Simulation summary

Crystal	Symmetry	Theory	Volumetric mass density [g cm⁻³]	Energy relative to competing phases [meV atom⁻¹]	E_coh [eV/atom]	Total density of states (TDOS) at EF [per eV per atom]
ThCr2Si2-type BaRh2As2	I4/mmm	r2SCAN+rVV10	7.77	-108	4.94	0.62